Computed values

BaZrSi3O9 (space group P-6c2) (at 600 K) was studied in DFT-r2SCAN, where its median free path (heat carriers) equals 8.0 nm, its median speed (heat carriers) equals 2.9 km/s and its median lifetime (heat carriers) equals 3.3 ps.

Within r2SCAN+U, HoCrTeO₆ (space group P3̄1c) (temp. 300 K) is found to have a median free path (heat carriers) of 59 nm, a median speed (heat carriers) of 3.0 km/s and a median lifetime (heat carriers) of 18 ps.

Within DFT-r2SCAN, ZnTe₆O₁₃ (space group R3̄) (temp. 300 K) is found to have a median free path (heat carriers) of 14 nm, a median speed (heat carriers) of 2.3 km/s and a median lifetime (heat carriers) of 6.6 ps.

La2Ni2O5 (space group P42/m) (at 600 K) was studied in r2SCAN+U, where its median free path (heat carriers) equals 27 nm, its median speed (heat carriers) equals 3.0 km/s and its median lifetime (heat carriers) equals 8.4 ps.

Within DFT-r2SCAN, IrGe (space group Pnma) (temp. 300 K) is found to have a median free path (heat carriers) of 28 nm, a median speed (heat carriers) of 2.2 km/s and a median lifetime (heat carriers) of 11 ps.

strontium orthoplumbate (Sr₂PbO₄) (space group Pbam) (temp. 600 K) was studied in DFT-r2SCAN, where its median free path (heat carriers) equals 24 nm, its median speed (heat carriers) equals 2.5 km/s and its median lifetime (heat carriers) equals 8.7 ps.

ZrVSi₂O₇ (space group C2) (temp. 300 K) was studied in r2SCAN+U, where its median free path (heat carriers) equals 53 nm, its median speed (heat carriers) equals 3.7 km/s and its median lifetime (heat carriers) equals 11 ps.

Within DFT-r2SCAN, scandium niobate (ScNbO₄) (space group C2/m) (temp. 300 K) is found to have a median free path (heat carriers) of 41 nm, a median speed (heat carriers) of 3.5 km/s and a median lifetime (heat carriers) of 8.5 ps.

Mg₃MnN₄ (space group Pmn2₁) (temp. 300 K) was studied in DFT-r2SCAN, where its median free path (heat carriers) equals 80 nm, its median speed (heat carriers) equals 4.0 km/s and its median lifetime (heat carriers) equals 18 ps.

Al₄SiO₈ (space group C2/m) (temp. 300 K) was studied in DFT-r2SCAN, where its median free path (heat carriers) equals 50 nm, its median speed (heat carriers) equals 5.3 km/s and its median lifetime (heat carriers) equals 8.7 ps.

MgCuAs (space group P4/nmm) (at 300 K) was studied in DFT-r2SCAN, where its median free path (heat carriers) equals 11 nm, its median speed (heat carriers) equals 2.5 km/s and its median lifetime (heat carriers) equals 4.4 ps.

Within DFT-r2SCAN, Ti2CN (space group P4/mmm) (at 300 K) is found to have a median free path (heat carriers) of 72 nm, a median speed (heat carriers) of 5.3 km/s and a median lifetime (heat carriers) of 14 ps.

Within r2SCAN+rVV10, RbHoS2 (space group R-3m) (at 600 K) is found to have a median free path (heat carriers) of 13 nm, a median speed (heat carriers) of 2.0 km/s and a median lifetime (heat carriers) of 6.1 ps.

Within DFT-r2SCAN, Ba₃Y₂F₁₂ (space group P4/mbm) (temp. 300 K) is found to have a median free path (heat carriers) of 4.5 nm, a median speed (heat carriers) of 1.8 km/s and a median lifetime (heat carriers) of 2.5 ps.

Within DFT-r2SCAN, ordered BeTe₀.₅Se₀.₅ (space group P4̄m2) (temp. 300 K) is found to have a median free path (heat carriers) of 120 nm, a median speed (heat carriers) of 2.6 km/s and a median lifetime (heat carriers) of 46 ps.

double perovskite Ba₂ErSbO₆ (temp. 600 K) was studied in DFT-r2SCAN, where its median free path (heat carriers) equals 4.3 nm, its median speed (heat carriers) equals 2.8 km/s and its median lifetime (heat carriers) equals 2.1 ps.

SrLu2O4 (space group Fd-3m) (at 600 K) was studied in DFT-r2SCAN, where its median free path (heat carriers) equals 56 nm, its median speed (heat carriers) equals 2.5 km/s and its median lifetime (heat carriers) equals 20 ps.

Ca2MnO4 (space group I41/acd) (at 300 K) was studied in r2SCAN+U, where its median free path (heat carriers) equals 7.6 nm, its median speed (heat carriers) equals 3.8 km/s and its median lifetime (heat carriers) equals 1.9 ps.

Zr₂RuPdSb₂ (space group I4̄2d) (temp. 600 K) was studied in DFT-r2SCAN, where its median free path (heat carriers) equals 25 nm, its median speed (heat carriers) equals 2.6 km/s and its median lifetime (heat carriers) equals 8.7 ps.

Ba2FeUO6 (space group Fm-3m) (at 600 K) was studied in r2SCAN+U, where its median free path (heat carriers) equals 3.0 nm, its median speed (heat carriers) equals 2.9 km/s and its median lifetime (heat carriers) equals 1.9 ps.

Ba₂FeO₃F (space group P4/nmm) (temp. 600 K) was studied in r2SCAN+U, where its median free path (heat carriers) equals 10 nm, its median speed (heat carriers) equals 2.3 km/s and its median lifetime (heat carriers) equals 3.7 ps.

CuPtF₆ (space group P1̄) (temp. 600 K) was studied in DFT-r2SCAN, where its median free path (heat carriers) equals 5.9 nm, its median speed (heat carriers) equals 1.9 km/s and its median lifetime (heat carriers) equals 2.8 ps.

Ca6S5 (space group C2/m) (at 300 K) was studied in r2SCAN+rVV10, where its median free path (heat carriers) equals 45 nm, its median speed (heat carriers) equals 3.1 km/s and its median lifetime (heat carriers) equals 14 ps.

palmierite-type barium orthovanadate (temp. 300 K) was studied in DFT-r2SCAN, where its median free path (heat carriers) equals 2.6 nm, its median speed (heat carriers) equals 2.0 km/s and its median lifetime (heat carriers) equals 1.4 ps.